DFT results

Q: What does HSE06@PBE give for ZnTe (space group P63mc) (-1% biaxial strain in the (0001) plane)?
A: The theoretical smallest direct gap is 2.246 eV.
Experimentally, unstrained ZnTe (F-43m) has a band gap of 2.26 eV (bulk).

Task: estimate the r2SCAN+D3(BJ)-ATM result for rhombohedral ordered In0.5Ga0.5S (space group R3m).
Answer: theoretical smallest direct gap 1.490 eV